Calculated properties

Calculations on interstitially dissolved subsurface B in TiN(100) (1.4 B atoms/nm², lowest-energy site within 2.15 Å below the surface) with r2SCAN+rVV10 on rescaled rev-vdW-DF2 geometries (remark: the same calculation in rev-vdW-DF2 missed its lab check on pure metals) yield an incorporation energy of B with μ_B = E(BH<sub>3</sub>) − 3/2 E(H<sub>2</sub>) (gas-phase molecules, negative when exothermic) of 3.23 eV and a relative energy vs. surface B of 2.54 eV.

Calculations on B absorbed interstitially beneath the Ni-terminated (100) surface of δ-phase Ni<sub>2</sub>Si (lattice setting b < a < c, 1.9 × 10¹⁴ B atoms/cm², most stable site at depth ≤ 2.15 Å) with BEEF-vdW on rescaled rev-vdW-DF2 geometries (remark: the same calculation in rev-vdW-DF2 missed its lab check on pure metals; the clean slab may be magnetic) yield an incorporation energy of B with μ_B = E(BH<sub>3</sub>) − 3/2 E(H<sub>2</sub>) (gas-phase molecules, negative when exothermic) of -0.78 eV.